DFT results

## fcc Au (111)/cubic ScAl$_3$ (111)
r²SCAN+rVV10 results
separation work: 3.00 J/m^2
minimum distance across the interface d$_{min}$: 2.64 Å
contact potential difference: 0.829 eV

## β-Al0.5In0.25Ga1.25O3/β-Al1.5Ga0.5O3 on β-Al0.75Ga1.25O3(−201)
a dielectric-dependent hybrid+SOC results
conduction band offset (β-Al$_{1.5}$Ga$_{0.5}$O$_3$ relative to β-Al$_{0.5}$In$_{0.25}$Ga$_{1.25}$O$_3$): 1.00 eV
calculated energy gap of β-Al$_{0.5}$In$_{0.25}$Ga$_{1.25}$O$_3$: 5.25 eV
calculated energy gap of β-Al$_{1.5}$Ga$_{0.5}$O$_3$: 6.86 eV

## tetragonal Cd$_6$OS$_5$ (space group #115)
an estimate of the branch point (r²SCAN+rVV10) results
branch-point energy relative to the valence band maximum: 1.53 eV

## Sr on ZnS(110)
r²SCAN results
energy per unit interface area: -3.95 J/m^2

## ScSi deposited on GaP (100)
r²SCAN with HSE06 band edges results
remark: this method failed a lab check: a barrier's change between two contacts on one III–V crystal; this method failed a lab check: a barrier's change between two nitrides or other such compounds on Si or Ge
electron Schottky barrier: 0.874 eV
hole Schottky barrier: 1.36 eV

## fcc Pt (100)/marcasite-type NiSb$_2$ (101)
r²SCAN+rVV10 results
separation work: 3.10 J/m^2
minimum distance across the interface d$_{min}$: 2.58 Å
contact potential difference: 1.08 eV

## body-centered tetragonal In (101)/cubic CuI (110)
r²SCAN+rVV10 results
minimum distance across the interface d$_{min}$: 2.62 Å
interfacial dipole energy: -0.962 eV

## Lu$_{0.7}$Al$_{0.3}$O$_{1.5}$/4H-SiC interface
r²SCAN results
remark: a learned potential made the glass
density of the insulating layer: 7.57 g/cm^3
ion-clamped dielectric constant of the insulator: 3.36

## tetragonal In$_2$Rh$_2$RuHf (space group #99)
GGA-PBEsol results
D$_{calc}$: 12.09 g/cm^3
decomposition energy (negative if stable): 34 meV atom⁻¹
DOS at E$_F$: 0.48 per eV per atom

## β-(In$_x$Ga$_{1-x}$)$_2$O$_3$ (x = 0.125)/β-(Al$_x$In$_{1-x}$)$_2$O$_3$ (x = 0.75) heterostructure on β-In$_{0.25}$Ga$_{1.75}$O$_3$($\bar{2}$01)
a dielectric-dependent hybrid+SOC results
remark: this method failed a lab check: barrier for holes
valence band offset (β-In$_{0.25}$Ga$_{1.75}$O$_3$ relative to β-Al$_{1.5}$In$_{0.5}$O$_3$): 0.256 eV

## Mo (110) on a LiTaO$_3$ (10$\bar{1}$0) substrate
r²SCAN+rVV10 results
metal–substrate distance: 1.55 Å

## I4/mmm In(101) on F-43m BP(111)A, fit 3
r²SCAN+rVV10 results
remark: this method failed a lab check: work of separation
separation work: 1.95 J/m^2

## monoclinic Ta$_2$SnY$_2$PbO$_{12}$ (space group #13)
r²SCAN results
D$_{calc}$: 7.77 g/cm^3
decomposition energy (negative if stable): 15 meV atom⁻¹
cohesive energy of the solid: 6.41 eV/atom

## Gd deposited on CdSe (10$\bar{1}$0)
r²SCAN results
energy per unit interface area: -2.99 J/m^2

## P42/mnm RuO2(101) on C2/c CaAl4O7(100)
r²SCAN+rVV10 results
minimum distance across the interface d$_{min}$: 1.86 Å
interfacial dipole energy: 0.712 eV

## trigonal Al$_6$ZnNi$_3$ (space group #164)
GGA-PBEsol results
enthalpy of formation: -0.4 eV/atom

## Fm-3m RbBr(110) on R-3c Al2O3(01-12)
r²SCAN+rVV10 results
separation work: 0.467 J/m^2
minimum distance across the interface d$_{min}$: 2.61 Å
interfacial dipole energy: -1.16 eV

## antifluorite Na$_2$O (111)/tetragonal Na$_2$HgO$_2$ (001) interface
r²SCAN+rVV10 with HSE06 band edges results
valence band offset (Na$_2$O relative to Na$_2$HgO$_2$): 0.188 eV
conduction band offset (Na$_2$O relative to Na$_2$HgO$_2$): 0.989 eV

## cubic NaBr (100)/rhombohedral CuGaO$_2$ (01$\bar{1}$2) interface
r²SCAN+rVV10 with HSE06 band edges results
valence band offset (NaBr relative to CuGaO$_2$): -1.48 eV
conduction band offset (NaBr relative to CuGaO$_2$): 1.42 eV

## MgSe/MgSe$_{1-x}$Te$_x$ (x = 0.5) heterostructure on Zn$_{0.25}$Cd$_{0.75}$Se(001)
HSE06+SOC results
conduction band offset (MgSe$_{0.5}$Te$_{0.5}$ relative to MgSe): 0.264 eV
calculated energy gap of MgSe: 3.47 eV
calculated energy gap of MgSe$_{0.5}$Te$_{0.5}$: 2.73 eV

## cubic NaCl (100)/rock-salt LiF (100) interface
r²SCAN+rVV10 with HSE06 band edges results
valence band offset (NaCl relative to LiF): 2.48 eV
conduction band offset (NaCl relative to LiF): -2.69 eV

## Cc Cu2SiSe3(010) on F-43m SiC(110)
r²SCAN+rVV10 with HSE06 band edges results
valence band offset (Cu$_2$SiSe$_3$ relative to SiC): 1.05 eV
conduction band offset (Cu$_2$SiSe$_3$ relative to SiC): 0.235 eV

## antifluorite K$_2$S (111)/orthorhombic CsS (010)
r²SCAN+rVV10 results
separation work: 0.190 J/m^2
minimum distance across the interface d$_{min}$: 3.44 Å
interfacial dipole energy: -0.611 eV

## InSe (0001) [P6$_3$/mmc]/tetragonal K$_2$PdCl$_4$ (100)
r²SCAN+rVV10 results
separation work: 0.159 J/m^2
minimum distance across the interface d$_{min}$: 3.38 Å
interfacial dipole energy: 0.665 eV